DFT results

Within PBEsol, La3YS6 (P3m1, #156) (-1.5% biaxial strain in the (11-20) plane) is found to have a wavenumber of the lowest-lying optical phonon at the Brillouin zone centre (negative if imaginary) of 59.80 cm⁻¹, an ε∞ (isotropic average) of 7.522 and a directionally averaged long-wavelength refractive index of 2.743. Within r2SCAN+rVV10, Sn2CuIn (P4/mmm) is found to have a density of electronic states g(E) within roughly 0.2 eV on either side of the Fermi level of 0.402 states/eV per atom.